Formula, Space group, Case, Theory, Remark, Calculated band gap [eV]
Sr₃Mg₂Ag₂Bi₄, P-3m1, (0001) in-plane biaxial strain of +2.4%, vdW-DF2, -, 0.0
YFeCd₅, P4/mmm, (110) in-plane biaxial strain of +0.8%, PBEsol, not the ground state, 0.0
In₃GaAs₂Sb₂, Amm2, (010) in-plane biaxial strain of +1%, HSE06, -, 0.0
ThCu₂Sb₂, P-3m1, (0001) in-plane biaxial strain of +0.75%, r2SCAN, -, 0.0
BaPt₂B₂, I4/mmm, -, HSEsol, -, 0.0
La₂NiIn₄Ge₂, I4/mmm, -, r2SCAN, -, 0.0
NbS2H, R3m, -, HSE12s+SOC, -, 2.3
Mn₃FeHg₂Al₂, Fmmm, -, AM05, -, 0.0